Relaxed structures from a DFT study of ZrCl4 adsorbed on bare GaP(110)

They can include metastable forms and reference structures, such as a clean host or a free molecule. Learned potentials proposed many of the starting structures, and made any amorphous part.

A slab (Cl4Ga30P30Zr), relaxed in r2SCAN+rVV10 with the first 24 atoms held:
65
Lattice="11.5331 0 0 0 10.8735 0 0 0 29" pbc="T T F"
P 1.923 1.507 5
P 5.767 1.509 5
P 9.61 1.507 5
P 1.922 6.945 5.001
P 5.767 6.945 5
P 9.611 6.945 5.001
Ga 0 0.376 5.609
Ga 3.845 0.375 5.609
Ga 7.688 0.375 5.609
Ga 0 5.812 5.609
Ga 3.845 5.813 5.609
Ga 7.689 5.813 5.609
Ga 1.923 2.694 7.054
Ga 5.767 2.695 7.055
Ga 9.611 2.694 7.054
P 0 4.058 7.123
P 3.844 4.06 7.124
P 7.689 4.06 7.124
Ga 1.922 8.131 7.055
Ga 5.767 8.131 7.055
Ga 9.611 8.131 7.055
P 0 9.496 7.125
P 3.844 9.496 7.125
P 7.689 9.496 7.125
P 1.927 1.368 9.041
P 5.761 1.372 9.038
P 9.611 1.378 9.037
Ga 0.019 5.444 9.037
Ga 7.671 5.447 9.037
P 1.929 6.828 9.048
P 9.613 6.805 9.041
Ga 7.686 0.004 9.052
Ga 3.844 5.434 9.05
P 5.759 6.828 9.053
Ga 0.001 10.872 9.064
Ga 3.846 10.861 9.058
P 0.014 4.022 10.922
P 7.677 4.021 10.919
Ga 9.604 8.231 10.931
Ga 1.932 2.643 11.048
Ga 5.759 2.643 11.049
Ga 9.614 2.665 11.036
P 3.845 4.03 10.952
Ga 1.916 8.147 11.034
Ga 5.778 8.149 11.041
P 0.008 9.537 11.015
P 3.846 9.505 11.003
P 7.678 9.546 10.988
Ga 3.851 0.389 12.544
Ga 0.151 5.709 12.465
Ga 7.522 5.705 12.458
Ga 3.843 5.772 12.463
Ga 7.735 0.279 12.718
Ga 11.497 0.306 12.718
P 9.601 6.749 12.859
P 1.923 1.517 13.115
P 5.78 1.513 13.108
P 9.61 1.597 13.084
P 1.958 6.949 13.099
P 5.729 6.943 13.115
Cl 7.87 9.643 14.607
Cl 11.346 9.786 14.842
Zr 9.705 7.949 15.144
Cl 11.418 6.59 16.023
Cl 8.082 7.037 16.57

A slab (Cl4Ga30P30Zr), relaxed in r2SCAN+rVV10 with the first 24 atoms held:
65
Lattice="11.5331 0 0 0 10.8735 0 0 0 29" pbc="T T F"
P 1.923 1.507 5
P 5.767 1.509 5
P 9.61 1.507 5
P 1.922 6.945 5.001
P 5.767 6.945 5
P 9.611 6.945 5.001
Ga 0 0.376 5.609
Ga 3.845 0.375 5.609
Ga 7.688 0.375 5.609
Ga 0 5.812 5.609
Ga 3.845 5.813 5.609
Ga 7.689 5.813 5.609
Ga 1.923 2.694 7.054
Ga 5.767 2.695 7.055
Ga 9.611 2.694 7.054
P 0 4.058 7.123
P 3.844 4.06 7.124
P 7.689 4.06 7.124
Ga 1.922 8.131 7.055
Ga 5.767 8.131 7.055
Ga 9.611 8.131 7.055
P 0 9.496 7.125
P 3.844 9.496 7.125
P 7.689 9.496 7.125
Ga 3.85 0.013 9.039
P 1.922 1.383 9.042
P 5.773 1.38 9.04
P 9.611 1.372 9.043
Ga 3.855 5.441 9.041
Ga 7.686 5.432 9.05
Ga 11.518 5.438 9.047
P 1.918 6.806 9.044
P 9.605 6.821 9.045
Ga 0.003 -0.001 9.06
P 5.77 6.822 9.051
Ga 7.689 10.869 9.053
P 3.848 4.027 10.939
Ga 1.913 2.665 11.049
Ga 9.602 2.662 11.044
P 7.682 4.03 10.956
P 11.523 4.036 10.95
Ga 5.76 8.15 11.033
Ga 9.613 8.139 11.027
Ga 1.944 8.214 10.952
P 3.86 9.54 10.954
P 7.69 9.505 10.99
P 11.529 9.521 11.004
Ga 5.764 2.645 11.058
Ga 7.669 0.382 12.531
Ga 3.994 5.737 12.458
Ga 11.438 5.735 12.505
Ga 7.704 5.777 12.46
Ga 0.004 0.336 12.64
Ga 3.795 0.251 12.684
P 1.957 6.809 12.907
P 5.737 1.493 13.112
P 9.592 1.52 13.108
P 1.914 1.555 13.094
P 5.814 6.946 13.105
P 9.586 6.954 13.088
Cl 3.627 9.503 14.526
Cl 0.04 9.76 14.98
Zr 1.687 8.056 15.264
Cl 0.294 6.191 15.764
Cl 2.843 7.871 17.287
